compound	symmetry	system	theory	remark	result
GaPTi2	#166	-	DFT-PBEsol	-	elastic constant C13 93.96 GPa; elastic constant C33 151.7 GPa; elastic constant C44 78.16 GPa; Drude plasma energy (mean over directions) 2.839 eV; Drude plasma energy (in the basal plane) 2.757 eV; Drude plasma energy (along c) 2.997 eV
HgMg4Se2Te3	#44	-	HSEsol	-	volume 30.2 Å³/atom
Li2TaNbO6	Amm2	-	vdW-DF2	doubtful	mean electron effective mass 3.07 m_e
Y6SnGeC2	Fm-3m	-	PET-OMat-S (machine-learned potential)	-	volume 22.9 Å³/atom
ZnCrF6	R-3	+2.4% uniaxial strain along [0001]	DFT (r2SCAN)	-	lowest optical phonon at the zone centre (negative if imaginary) 125.3 cm⁻¹
La2Pt2IBr	C2/m	-	rVV10	doubtful	mean electron effective mass 1.51 m_e
AsIn3S2	#71	constrained to the Sc3AsS2 lattice	MS-PBEl	-	density of states within about 0.2 eV of the Fermi level 0.248 states/eV per atom
HgPSb	#8	uniaxially strained by +1.6% along [010]	DFT (LDA)	-	density of states within about 0.2 eV of the Fermi level 0.159 states/eV per atom; mean Fermi velocity 5.489 10⁵ m/s